{"compound": "amorphous Nb2O5", "system": "reaction Nb-O + H2S → Nb-SH + H-O of one molecule with one Nb-O bond, at one 2.01 Å bond picked for a low transition state, with the attacked Nb bonded to 5 O, and the leaving O to 2 Nb at an angle of 151° to the bond", "method": "r2SCAN+rVV10", "remark": "not checked against measurements; a learned potential made the glass; other bonds change too; the search is unsure in glasses with a metal", "energy of the pre-reaction complex relative to the gas-phase molecule and the bare glass [eV]": -0.31}
{"compound": "glassy GeS₂", "system": "reaction S-S + CH3OH → S-OCH3 + H-S of one molecule with one S-S bond, at one 2.06 Å bond picked for a low product, with the attacked S bonded to 1 S and 1 Ge, and the leaving S to 1 S and 1 Ge at an angle of 95° to the bond", "method": "rev-vdW-DF2 on r2SCAN+rVV10 geometries", "remark": "not checked against measurements; a learned potential made the glass", "energy of the pre-reaction complex relative to the gas-phase molecule and the bare glass [eV]": -0.36}
{"compound": "glassy SnO₂", "system": "reaction Sn-O + NH3 → Sn-NH2 + H-O of one molecule with one Sn-O bond, for cleavage of one 2.01 Å bond selected for a low transition-state energy, where the attacked Sn has 6 O neighbors and the departing O has 3 Sn neighbors, with angles of 132° and 138° to the bond at that O", "method": "PBE0-D3(BJ) on r2SCAN+rVV10 geometries", "remark": "not checked against measurements; a learned potential made the glass; other bonds change too; the search is unsure in glasses with a metal", "energy of the pre-reaction complex relative to the gas-phase molecule and the bare glass [eV]": -0.73}
{"compound": "hydrogenated amorphous silicon carbon nitride (SiCN:H) with 21 at.% H (model composition Si₄₆N₃₂C₂₆H₂₈)", "system": "reaction Si-H + HBr → Si-Br + H2 of one molecule with one Si-H bond, one 1.49-Å bond, selected as giving a low product energy, whose attacked Si carries 1 H, 2 N and 1 C and whose leaving H carries 1 Si", "method": "PBE0-D3(BJ) on r2SCAN+rVV10 geometries", "remark": "not checked against measurements; the glass is a bond-switching model; this glass's gap and easiest reactions may be those of defects", "energy of the pre-reaction complex relative to the gas-phase molecule and the bare glass [eV]": -0.25}
{"compound": "glassy Hf₂Si₂O₅N₂", "system": "reaction Hf-N + H2 → Hf-H + H-N of one molecule with one Hf-N bond, for one 2.05 Å bond taken because it yields a low product, the attacked Hf being bonded to 3 N and 3 O and the leaving N to 1 Si and 2 Hf, with angles of 116° and 130° to that bond", "method": "r2SCAN+rVV10", "remark": "not checked against measurements; a learned potential made the glass; the search is unsure in glasses with a metal", "energy of the pre-reaction complex relative to the gas-phase molecule and the bare glass [eV]": 0.36}
{"compound": "glassy WO₃", "system": "reaction W-O + H2 → W-H + H-O of one molecule with one W-O bond, at one 1.7 Å bond picked for a low product, with the attacked W bonded to 4 O, and the leaving O to 1 W", "method": "r2SCAN+rVV10", "remark": "not checked against measurements; a learned potential made the glass; its cells are open ones, with large voids; the search is unsure in glasses with a metal", "energy of the pre-reaction complex relative to the gas-phase molecule and the bare glass [eV]": -0.10}
{"compound": "glassy Zr₂Al₂O₇", "system": "reaction Zr-O + H2 → Zr-H + H-O of one molecule with one Zr-O bond, for cleavage of one 2.23 Å bond selected for a low transition-state energy, where the attacked Zr has 7 O neighbors and the departing O has 3 Zr neighbors, with angles of 87° and 146° to the bond at that O", "method": "r2SCAN on r2SCAN+rVV10 geometries", "remark": "not checked against measurements; a learned potential made the glass; other bonds change too; the search is unsure in glasses with a metal", "energy of the pre-reaction complex relative to the gas-phase molecule and the bare glass [eV]": 0.75}
{"compound": "glassy TiSi₂O₆", "system": "reaction Si-O + H2O → Si-OH + H-O of one molecule with one Si-O bond, single site picked for low TS energy, d(Si–O) = 1.61 Å, attacked Si coordination 4 O, leaving O coordination 1 Si + 2 Ti, angles to the bond at that O = 111°, 138°", "method": "rev-vdW-DF2 on r2SCAN+rVV10 geometries", "remark": "not checked against measurements; a learned potential made the glass; other bonds change too; the search is unsure in glasses with a metal; counted from a lower form of the glass", "energy of the pre-reaction complex relative to the gas-phase molecule and the bare glass [eV]": -0.93}